First-principles data

InZn2 (space group I4/mmm) | r2SCAN meta-GGA | electronic DOS in a window of about ±0.2 eV centered on the Fermi energy: 0.279 states/eV per atom | isotropically averaged Drude plasma energy: 11.27 eV | Drude plasma frequency for light polarized in the basal plane: 11.46 eV | unscreened plasma frequency along c: 10.88 eV | ρ0λ averaged over transport directions: 6.718 10⁻¹⁶ Ω m² | basal-plane resistivity scaling figure of merit (ρ0λ): 6.559 10⁻¹⁶ Ω m²
ScAgGaSn (space group Pmmm) | LAK | electronic DOS in a window of about ±0.2 eV centered on the Fermi energy: 0.345 states/eV per atom | mean Fermi velocity ⟨vF⟩: 7.760 10⁵ m/s
Co1 Fe2 (space group Cmmm) | vdW-DF2 | electronic DOS in a window of about ±0.2 eV centered on the Fermi energy: 0.480 states/eV per atom | spin polarization ratio near the Fermi energy: -30.75 % | max. atomic spin moment ms: 2.691 Bohr magnetons
RhNiZn2 (space group Fm-3m) | HSE06 hybrid DFT | electronic DOS in a window of about ±0.2 eV centered on the Fermi energy: 0.261 states/eV per atom | mean Fermi velocity ⟨vF⟩: 7.119 10⁵ m/s
Au3 Zr2 (space group P4/nmm) | DFT-LDA | electronic DOS in a window of about ±0.2 eV centered on the Fermi energy: 0.490 states/eV per atom
Ag1 Au1 In2 Pd1 (space group P3m1) | HISS | electronic DOS in a window of about ±0.2 eV centered on the Fermi energy: 0.318 states/eV per atom
RuB2-type OsB₂, biaxial ε∥ = -1%, (001) plane | rev-vdW-DF2 | electronic DOS in a window of about ±0.2 eV centered on the Fermi energy: 0.200 states/eV per atom
Z phase (TaCrN), biaxial ε∥ = +0.75%, (001) plane | rMGGAC | electronic DOS in a window of about ±0.2 eV centered on the Fermi energy: 0.360 states/eV per atom
Fe4 Hf1 Si3 (space group P4/mmm), biaxial ε∥ = -2%, (001) plane | SCAN (remark: doubtful: the average over energy may be far from the value at the Fermi level itself, and can even change the other way) | electronic DOS in a window of about ±0.2 eV centered on the Fermi energy: 0.270 states/eV per atom
Nb1 Ni2 (space group Immm), biaxial ε∥ = +1.2%, (001) plane | GGA-PBEsol | electronic DOS in a window of about ±0.2 eV centered on the Fermi energy: 0.729 states/eV per atom | mean Fermi velocity ⟨vF⟩: 3.833 10⁵ m/s | ΔE vs. the undeformed cell: 4.035 meV per atom | average of the two in-plane principal stresses (tension taken as positive): 4.243 GPa
LuY2Cu (space group P4/mmm), on the lattice of LaY2Cu | GGA-PBEsol | electronic DOS in a window of about ±0.2 eV centered on the Fermi energy: 1.492 states/eV per atom | mean Fermi velocity ⟨vF⟩: 2.406 10⁵ m/s | isotropically averaged Drude plasma energy: 3.392 eV | Drude plasma frequency for light polarized in the basal plane: 3.873 eV | unscreened plasma frequency along c: 2.128 eV | ρ0λ averaged over transport directions: 13.98 10⁻¹⁶ Ω m²
Sc3Ni2Zn (space group P4/mmm), on the lattice of Sc3Pd2Zn | TM | electronic DOS in a window of about ±0.2 eV centered on the Fermi energy: 0.698 states/eV per atom
Al4 Ni1 (space group R3̄m), constrained to the AgAl₄ lattice | AM05 | electronic DOS in a window of about ±0.2 eV centered on the Fermi energy: 0.421 states/eV per atom
Hf2SiO (space group P63/mmc), +1.5% biaxial strain in the (0001) plane, other dimensions held | WC | electronic DOS in a window of about ±0.2 eV centered on the Fermi energy: 0.316 states/eV per atom
L21 MgNi₂Sb | r2SCAN+SOC | electronic DOS in a window of about ±0.2 eV centered on the Fermi energy: 0.399 states/eV per atom
C1 Hf3 Mo1 N3 (space group Amm2) | HSE06 hybrid DFT | electronic DOS in a window of about ±0.2 eV centered on the Fermi energy: 0.230 states/eV per atom